Calculated properties

Pd2Pt3Ga (space group C2/m) was studied in r2SCAN meta-GGA, where its theoretical density equals 16.07 g cm⁻³, its formation energy ΔE_cp relative to the most competing phases equals 22 meV per atom, its cohesive energy of the solid equals 5.00 eV per atom and its D(E_F) equals 0.82 per eV per atom.
Zn3V2O8 (space group R-3m) was studied in r2SCAN meta-GGA, where its theoretical density equals 4.93 g cm⁻³, its formation energy ΔE_cp relative to the most competing phases equals 22 meV per atom and its cohesive energy of the solid equals 4.94 eV per atom. In experiments on Zn3V2O8 (Cmce), the density is 5000 kg/m³.
CsMoO3(OH) (space group P2_1/c) was studied in r2SCAN meta-GGA, where its theoretical density equals 3.80 g cm⁻³, its formation energy ΔE_cp relative to the most competing phases equals 36 meV per atom and its cohesive energy of the solid equals 4.82 eV per atom.
Ti2Sn3 (space group Cmce) was studied in r2SCAN meta-GGA, where its theoretical density equals 7.17 g cm⁻³, its formation energy ΔE_cp relative to the most competing phases equals -12 meV per atom, its cohesive energy of the solid equals 4.13 eV per atom and its D(E_F) equals 0.39 per eV per atom.
low-temperature monoclinic BiPO4 was studied in r2SCAN meta-GGA, where its theoretical density equals 6.79 g cm⁻³, its formation energy ΔE_cp relative to the most competing phases equals -88 meV per atom and its cohesive energy of the solid equals 4.93 eV per atom. In experiments on BiPO4 (P21/m), the density is 6.323 g/cm³.
Within r2SCAN+rVV10, BaCu2Te2 (space group Pnma) is found to have a theoretical density of 6.81 g cm⁻³, a formation energy ΔE_cp relative to the most competing phases of 16 meV per atom and a cohesive energy of the solid of 3.97 eV per atom.
KAcRh4As4 (space group Cmmm) was studied in r2SCAN+rVV10, where its theoretical density equals 8.07 g cm⁻³, its formation energy ΔE_cp relative to the most competing phases equals 52 meV per atom, its cohesive energy of the solid equals 4.84 eV per atom and its D(E_F) equals 0.57 per eV per atom.
Within r2SCAN+rVV10, YAH (YAlO3) is found to have a theoretical density of 4.66 g cm⁻³ and a cohesive energy of the solid of 6.90 eV per atom. When YAlO3 (perovskite, Pnma) is measured, the density is 5.35 g/cm³ (from unit-cell volume).
Within r2SCAN meta-GGA, ScNiSi (space group Pnma) is found to have a theoretical density of 4.95 g cm⁻³, a formation energy ΔE_cp relative to the most competing phases of -45 meV per atom, a cohesive energy of the solid of 5.36 eV per atom and a D(E_F) of 0.43 per eV per atom.
LiGaI2 (space group I41/amd) was studied in r2SCAN+rVV10, where its theoretical density equals 4.42 g cm⁻³, its formation energy ΔE_cp relative to the most competing phases equals 96 meV per atom and its cohesive energy of the solid equals 2.67 eV per atom.
Within DFT (PBE), ZrTe (space group P4/nmm) is found to have a theoretical density of 7.02 g cm⁻³, a cohesive energy of the solid of 5.18 eV per atom and a D(E_F) of 0.47 per eV per atom.
K2ZnGeS4 (space group I-4) was studied in r2SCAN+rVV10, where its theoretical density equals 2.92 g cm⁻³, its formation energy ΔE_cp relative to the most competing phases equals 23 meV per atom and its cohesive energy of the solid equals 3.54 eV per atom.
Within r2SCAN meta-GGA, YTi6Rh3 (space group Cmcm) is found to have a theoretical density of 6.64 g cm⁻³, a formation energy ΔE_cp relative to the most competing phases of 28 meV per atom, a cohesive energy of the solid of 5.43 eV per atom and a D(E_F) of 0.77 per eV per atom.
Ba3Pd2Ag2 (space group Immm) was studied in r2SCAN meta-GGA, where its theoretical density equals 6.55 g cm⁻³, its formation energy ΔE_cp relative to the most competing phases equals 40 meV per atom, its cohesive energy of the solid equals 3.29 eV per atom and its D(E_F) equals 0.47 per eV per atom.
CsPt2 (space group P6/mmm) was studied in DFT (PBE), where its theoretical density equals 9.26 g cm⁻³, its formation energy ΔE_cp relative to the most competing phases equals 141 meV per atom, its cohesive energy of the solid equals 3.81 eV per atom and its D(E_F) equals 1.42 per eV per atom.
Pr2InGaO6 (space group R-3) was studied in r2SCAN meta-GGA, where its theoretical density equals 7.32 g cm⁻³ and its formation energy ΔE_cp relative to the most competing phases equals 43 meV per atom.